a single Co adatom on Ru(0001) with Pb in a quarter of its top layer by PBEsol (remark: a lower site may have been missed; the added element's arrangement is assumed) => adatom–Ru bond length (shortest) at the lowest-barrier diffusion transition state 2.16 Å, height h at the TS of the most favorable hop, above the top atom of the clean surface 1.09 Å, Bader charge at the transition state of the lowest-barrier hop 0.08 e, abs(ms) of the adatom from Hirshfeld partitioning, saddle point of the lowest-barrier hop 1.50 μB